Simulation summary

According to RPBE ΔSCF on r2SCAN+rVV10 geometries, a surface W atom (bonded to 10 W, and to S of the adsorbate; level with the adsorbate-free surface's top heavy atom) beside reacted MeSO3H (split into CH3O2S (on W) and OH (on W)) on bare W(110) (coverage 0.88 per nm²) (remark: its lab check passed, but had no case like this; other products may be lower) has a BE(W 4f7/2) relative to the Fermi edge with single-line experimental calibration of 30.93 eV and a W 4f7/2 BE shift from the substrate signal of -0.46 eV.